Calculated properties

Within ωB97M-V/C-PCM//B3LYP-D4, InF2(H2O)–OIn(OH)2(H2O) + H2O (aqueous In–O cleavage, In2O3 cluster model) (3 further explicit waters, in pure water, hydrolysis) (remark: this method missed its lab check; the metal has fewer neighbors than in many solids, so may react far more easily than its film; the metal may hold too few waters; ωB97M-V's barriers on metals are below measured ones; forms with a further bridge, which can be much lower, were left out) is found to have a Gibbs energy barrier at 25 °C (largest rise from the reactants or any minimum reached first) of 47.3 kJ/mol and a log10 of the Eyring rate per bond in s⁻¹ (25 °C, in pure water) of 4.5.
A Ga atom (bonded to 4 O; 3.78 Å from the defect) at an O vacancy (charge 0; the missing O was bonded to 1 Ga and 3 Zn; nearest metals Zn at 1.5 Å, Zn at 1.6 Å, Zn at 1.9 Å, Ga at 1.9 Å and Zn at 3.7 Å) in amorphous Ga-Zn-O with Ga:Zn = 1:1 was studied in LAK on r2SCAN geometries (remark: such values missed their lab check; a learned potential made the glass), where its quadrupole coupling C_Q of ⁷¹Ga equals -12.6 MHz.
a single adatom of Co on Ta(110) with one quarter of its top-layer sites taken by Mo was studied in RPBE (remark: not checked against measurements; functionals disagree on its spin; the added element's arrangement is assumed), where its hopping diffusion barrier in the easiest direction equals 0.633 eV.
Within HSE06 on r2SCAN geometries, a Ga atom (neighbours O at 1.83, 1.83 and 1.88 Å; H at 1.52 Å; nearest metal Ga at 2.78 Å; 1.52 Å from the defect) at interstitial H (charge -1; as H on metal; nearest metals Ga at 1.5 Å, In at 2.3 Å, Ga at 2.3 Å, Ga at 3.5 Å and Ga at 3.5 Å) in amorphous In-Ga-O with In:Ga = 1:5 (remark: such values missed their lab check; a learned potential made the glass; usually not the lowest form at this charge; includes a lasting rearrangement of the glass; the sign means little, as η is near 1) is found to have a quadrupole coupling C_Q of ⁷¹Ga of -26.6 MHz and a field-gradient asymmetry η of 0.91.
Within r2SCAN, an O atom (bonded to 3 In; 3.37 Å from the defect) at interstitial H (charge -1; as a hydroxyl; nearest metals In at 2.4 Å, In at 2.7 Å, In at 2.8 Å, Ga at 2.9 Å and In at 3.4 Å) in amorphous In-Ga-Zn oxide (In:Ga:Zn = 10:1:1) (remark: not checked against measurements; a learned potential made the glass; the structure isn't a minimum in HSE06; it may ionize in a larger cell; metals trap two of the electrons, and in HSE06 such forms are almost never as stable as charge +1; includes a lasting rearrangement of the glass; without the cell's charged background, about 0.2 eV higher per unit of positive charge; with the core hole its sign may differ) is found to have an initial-state O 1s binding-energy shift (relative to its element's mean in the defect-free film) of 0.09 eV and an initial-state O 1s binding-energy shift (relative to the same atom without the defect) of 0.10 eV.
The band of the torsion of OH bonded to Si (one mode per cell) at the reacting site before the step O-HfCl3* + HCOOH → O-HfCl2(O2CH)* + HCl (earlier: HfCl4 binds at O-H and loses Cl as HCl) on hydroxylated (101) face of α-cristobalite SiO2 with 4.9 OH nm⁻² present as single silanols (1.6 nm² cell) was studied in r2SCAN+rVV10 (remark: not checked against measurements), where its infrared intensity (per cell, field normal to the surface) equals 3.4 km/mol.
Within r2SCAN, an In atom (bonded to 6 O at 2.10 to 2.25 Å) in In-Ga-Zn oxide (amorphous, 5:1:6 metal atomic ratio) (defect-free, quenched sample 6) (remark: such values missed their lab check, which had only other elements; a learned potential made the glass; the sign means little, as η is near 1) is found to have a quadrupole coupling C_Q of ¹¹⁵In of -138 MHz and a field-gradient asymmetry η of 1.
the gas-phase ligand exchange SiBr4 + TiCl4 → SiBr3Cl + TiBrCl3 was studied in r2SCAN-D4//ωB97X-D3(BJ) (remark: not checked against measurements), where its activation enthalpy at 298 K (from separated reactants, singlet path) equals 117.8 kJ/mol.
Within r2SCAN ΔSCF on r2SCAN+rVV10 geometries, a C atom (bonded to H and 2 C, and to Rh of the surface; one of 3 alike) of intact adsorbed Ru(EtCp)2 on bare Rh(111) (coverage 1.01 per nm²) (remark: not checked against measurements; partly dissociated, with a bond stretched by over 18%) is found to have a core-level C 1s binding-energy shift (relative to C bonded to H, 2 C and Ru in gaseous Ru(EtCp)2, a mean over 3 such atoms, after adding the adsorbate-free surface's work function) of -0.53 eV, an initial-state part of the C 1s shift (relative to C bonded to H, 2 C and Ru in gaseous Ru(EtCp)2, a mean over 3 such atoms, after adding the adsorbate-free surface's work function) of 1.87 eV and a final-state (screening) part of the C 1s shift (relative to C bonded to H, 2 C and Ru in gaseous Ru(EtCp)2, a mean over 3 such atoms, after adding the adsorbate-free surface's work function) of -2.40 eV.
Within r2SCAN, sodium substituting for aluminum (NaAl) in alpha-Al2O3 (space group R-3c) (net spin 3 μB at charge +1 and 2 μB at charge 0) (remark: the spin is unsure) is found to have a mass-weighted displacement ΔQ between the charge states (+1/0) of 1.07 amu^½ Å and a largest displacement of an atom between the charge states (+1/0) of 0.10 Å.
the solution equilibrium [Rh(H2O)6]^3+ + C2H8N2 <=> [Rh(C2H8N2)(H2O)4]^3+ + 2 H2O with water as the solvent (ligand, in any protonation state: ethylenediamine) was studied in LC-ωPBE-D3(BJ)/SMD//B3LYP-D4 with no outer waters (remark: the same calculation in ωB97M-V/SMD missed its lab check; the method's mean absolute error on like measurements is 10.4 log units), where its log10 of the binding constant at 25 °C equals 35.6.
Within r2SCAN+rVV10, polar Pca2₁ HfO2 with cation-site fractions of 3.12% Mg and 6.25% Nb (stress-free, one quasi-random Hf29Nb2MgO64 cell) is found to have a volume per cation site of 32.91 Å³ and a mean polar displacement of the anions from their fluorite sites of 0.284 Å.
Within PBEsol on HSE06 geometries, interstitial O next to interstitial O in HfO2 (space group Pca21) (charge -1, spin 1/2, about C1 symmetry, nucleus: O with 1 O at 2.01 Å and 3 Hf at 2.05 to 2.47 Å, part of the defect and with the most spin) (remark: this charge is never the stable one; the electron may be partly the host's own) is found to have an isotropic ¹⁷O hyperfine coupling a of -39.9 MHz, an axial ¹⁷O hyperfine coupling b (A∥ = a + 2b) of -75.0 MHz, a quadrupole coupling eQVzz/h of ¹⁷O of -6.48 MHz and a net spin on the atom (in its Voronoi cell) of 0.468 electrons.
Within HSE06-D3(BJ)//r2SCAN+rVV10, the etch step *OH + *OH → *O + H2O(g) (H2O forming from OH and a neighbouring OH; once the site has reacted with 2 HF) on ZrO2(-111) (monoclinic phase, bare surface) (1.33 nm² cell) (remark: not checked against measurements; the initial surface may have a lower form) is found to have a reaction energy (to the separated products) of 2.85 eV and a reaction energy (to the adsorbed products, before desorption) of 1.15 eV.
Within rev-vdW-DF2, Ir(acac)(CO)2* → Ir(CO)2* + acac* on Ir(111) with 3.7 NH nm⁻² preadsorbed (1.61 nm² cell, acac: acetylacetonate) (remark: this method missed its lab check on clean surfaces' barriers; the layer has a lower arrangement that the search missed; the barrier may be far too high, as the path may not begin at the reactant's lowest pose; the layer rearranges into a higher form than its reference, and a lower one may exist; the search may have missed a lower arrangement of the layer; DFT didn't follow the whole path) is found to have an activation barrier from the adsorbed reactant of 1.52 eV, an energy of the transition state relative to the gas-phase reactant of -1.11 eV and an energy of the transition state less that on the clean surface, both relative to the gas of 0.72 eV.
a Si dangling bond (backed by three C) near the interface of nitrided SiO2 on the polar faces of 4H-SiC (0.7 Å into the 4H-SiC from interface 1, the Si face, (0001), of 4H-SiC against nitrided SiO2, total charge 0, reaction: Si• + H2S → Si-SH + H) was studied in RPBE (remark: one path at one site in one model; the bonds that change differ from those named; the end was held apart, and is no minimum; not checked against measurements), where its energy of the final state relative to the neutral dangling bond alone and H2S in the gas equals 1.97 eV.
Within PBEsol on r2SCAN+rVV10 geometries, a tetragonal BaTiO3(001) thin film (space group P4mm) with platinum (001) top and bottom electrodes shorted together (17 cation planes thick, ending in TiO2, fcc Pt strained to fit the film, abrupt single-domain model, with Nb in place of all the outermost cations at its top interface, polarized toward the top interface) (remark: not checked against measurements; a band edge may be pinned at the Fermi level; carriers spilled into the film in r2SCAN+rVV10, so barriers and fields reflect a pinned band edge, not the interface in the reference capacitor) is found to have a shift of the top interface's electron barrier from the stoichiometric interface's of 0.80 eV.
The band of the scissor of NH2 bonded to Si (4 modes per cell) at the reacting site before the step N-H* + SiMe3(NMe2) → N-SiMe3* + HNMe2 on amorphous Si3N4 slab bearing 4.3 NH2 and 4.3 NH per square nanometer of surface (1.2 nm² cell) was studied in rev-vdW-DF2 (remark: such values missed their lab check in r2SCAN+rVV10; one small patch, and a learned potential made the glass), where its harmonic wavenumber (intensity-weighted mean) equals 1506 cm-1.
Within DD-r2SCAN, sulfur substituting for oxygen (SO) in beta-Ga2O3 (on the O site with 3 Ga neighbours at a mean 1.91 Å, net spin 0 μB at charge +4 and 1 μB at charge +3, in a metastable form at charge +4) (remark: it has rearranged away from the named sites; the same atoms are lower as another defect; a lower electronic state was found; one charge is never the lowest (negative U); such values missed their lab check) is found to have a relaxation energy (charge +4, from the geometry of charge +3) of 3.37 eV.
Within r2SCAN, a Ga atom (bonded to 4 O; 3.60 Å from the defect) at an O vacancy with one H 2.9 Å away (charge -1; as H on metal; the missing O was bonded to 3 In; the metals nearest to the vacant site are In at 1.9 Å, In at 1.9 Å, In at 2.0 Å, Zn at 2.9 Å and Ga at 3.5 Å) in amorphous InGaZnO4 (cooled at 3 K/ps) (remark: such values missed their lab check; a learned potential made the glass; metals trap two of the electrons, and in HSE06 such forms are almost never as stable as charge +1; includes a lasting rearrangement of the glass) is found to have a quadrupole coupling C_Q of ⁷¹Ga of 15.8 MHz and a field-gradient asymmetry η of 0.59.
Within HISS, H interstitial in amorphous In-Ga-O (In:Ga = 2:1) (180-atom sample no. 5, Fermi level at the conduction band minimum, against ½H2) (remark: a learned potential made the glass; not checked against measurements) is found to have a formation energy at the most stable site (charge +1) of -1.08 eV and a formation energy at the most stable site (charge -1, as a hydroxyl beside two trapped electrons) of 0.14 eV.
Within G0W0@ωB97X-D3(BJ)//ωB97X-D3(BJ), gaseous Ni(OH)(acac) (name: (acetylacetonato)(hydroxo)nickel) (remark: not checked against measurements) is found to have a binding energy of occupied level 31 (counted from the highest, with levels of like energy grouped) of 15.8 eV, a binding energy of occupied level 32 (counted from the highest, with levels of like energy grouped) of 16.5 eV, a binding energy of occupied level 33 (counted from the highest, with levels of like energy grouped) of 16.6 eV, a binding energy of occupied level 34 (counted from the highest, with levels of like energy grouped) of 16.8 eV, a binding energy of occupied level 35 (counted from the highest, with levels of like energy grouped) of 17.1 eV and a binding energy of occupied level 36 (counted from the highest, with levels of like energy grouped) of 18.2 eV.
Within r2SCAN, an O atom (bonded to 2 In, 1 Ga and 1 Zn; 2.74 Å from the defect) at an O vacancy with one H 2.9 Å away (charge -1; as H on metal; the missing O was bonded to 2 In, 1 Ga and 1 Zn; the metals nearest to the vacant site are Ga at 1.6 Å, In at 1.9 Å, Zn at 2.3 Å, In at 2.3 Å and Zn at 3.0 Å) in In-Ga-Zn oxide (amorphous, 2:1:1 metal atomic ratio) (remark: such values missed their lab check; a learned potential made the glass; it may ionize in a larger cell; metals trap two of the electrons, and in HSE06 such forms are almost never as stable as charge +1) is found to have a quadrupole coupling C_Q of ¹⁷O of -3.22 MHz and a field-gradient asymmetry η of 0.26.
an O vacancy near the o-HfO2(100)/a-Al2O3 interface (5.9 Å into the orthorhombic HfO2 from interface 1, at a site bonded to 3 Hf) was studied in HSE06 (remark: one site in one model; this method missed its lab check), where its isotropic Hf-177 hyperfine coupling of the atom with the most spin (charge state +1) equals 158.0 MHz.